First-principles data

We ran DFT (PBEsol) on AuGaAlP3 in P3m1, trigonal and found that its formation energy is -0.2 eV per atom. When MoReS3Se in P3m1, trigonal is calculated with rev-vdW-DF2 (remark: doubtful: it includes the strain energy of another functional's geometry), the formation energy is -0.6 eV per atom. When HfZrTiO6 in P3m1, trigonal is calculated with DFT (PBE), the formation energy is -3.2 eV per atom. We ran r2SCAN meta-GGA on TiMoSi4 in Amm2, orthorhombic and found that its formation energy is -0.3 eV per atom. We ran DFT (PBEsol) on MoNb2CN2 in P3m1, trigonal and found that its formation energy is -0.8 eV per atom. We ran MS2 on fluorite-type SrCl2 (started as Pbcn) and found that its formation energy is -2.7 eV per atom. Measurements on it find a formation enthalpy of -828 kJ/mol (standard enthalpy, from Born-Haber cycle data). When Pb2ZrTiO6 in P4mm is calculated with vdW-DF-cx, the formation energy is -2.6 eV per atom. When SnGeSi4 in Imm2, orthorhombic is calculated with PET-MAD-S 1.6 (machine-learned potential), the formation energy is 0.1 eV per atom.